First-principles data

* In₃Al₃As₃N₂Sb [Cm, #8]: r²SCAN density of states within about 0.4 eV of the Fermi level 0.055 states/eV per atom
* Al₃InNPAs₂ [Amm2, #38]: r²SCAN density of states within about 0.4 eV of the Fermi level 0.133 states/eV per atom
* CrNiSe₂ [P3̄1m, #162]: BLYP (remark: not the ground state) density of states within about 0.4 eV of the Fermi level 0.671 states/eV per atom, spin polarisation near the Fermi level 20.75 %, largest spin moment on one atom 3.187 μB
* ordered Ba₀.₅Sr₀.₅GaSi [Pmm2, #25]: GAM density of states within about 0.4 eV of the Fermi level 0.456 states/eV per atom, energy of mixing from SrGaSi and BaGaSi in the P-6m2 structure 9.135 meV/atom
* Co₃NiSi₈ [Pm3̄m, #221], (110)-plane biaxial strain: +4.5%, cell clamped out of plane: optB88-vdW density of states within about 0.4 eV of the Fermi level 0.366 states/eV per atom, energy relative to the unstrained cell 52.35 meV/atom, mean in-plane stress, positive in tension 12.24 GPa
* Pd3Ag2Sn [P2/m]: r²SCAN density of states within about 0.4 eV of the Fermi level 0.287 states/eV per atom
* GaAl₆N₄As₃ [R3m, #160]: GGA-PBEsol density of states within about 0.4 eV of the Fermi level 0.186 states/eV per atom
* ordered Ba₀.₅Sr₀.₅Cd₂ZnAg [Amm2, #38]: r²SCAN density of states within about 0.4 eV of the Fermi level 0.542 states/eV per atom, shear modulus (Hill average) 15.37 GPa, Young's modulus (Hill average) 41.60 GPa, highest zone-centre vibration of the computed cell 170.8 cm⁻¹, energy of mixing from BaCd2AgZn and SrCd2AgZn in the I4mm structure 1.553 meV/atom, Poisson's ratio (Hill average) 0.353
* MgAl₂B₆ [R3̄m, #166]: HSE06 density of states within about 0.4 eV of the Fermi level 0.080 states/eV per atom
* TaV3Pt4 [I4/mmm]: GGA-PBEsol density of states within about 0.4 eV of the Fermi level 0.788 states/eV per atom, shear modulus (Hill average) 153.0 GPa, Young's modulus (Hill average) 386.0 GPa, highest zone-centre vibration of the computed cell 269.3 cm⁻¹, energy of mixing from VPt and TaPt in the P4/mmm structure 8.348 meV/atom, Poisson's ratio (Hill average) 0.262
* ordered Ba₀.₅Ca₀.₅InN [Imma, #74], using the BaSrIn₂N₂ cell parameters: HSE06 density of states within about 0.4 eV of the Fermi level 0.144 states/eV per atom
* Fe₉ZnCd₂ [Cmmm, #65]: TM (remark: doubtful: the run may have ended in a false, metastable or unconverged electronic or spin state) density of states within about 0.4 eV of the Fermi level 1.336 states/eV per atom, spin polarisation near the Fermi level -27.22 %, largest spin moment on one atom 2.407 μB